With r²SCAN, we obtain for interstitial O at the Σ5 (310)[001] symmetric tilt grain boundary in θ-CuAl2 (areal solute density 1/0.91 nm⁻²) (remark: not checked against measurements) a segregation energy from an interstitial site in bulk CuAl2 (negative if bound) (most stable site) of -0.18 eV.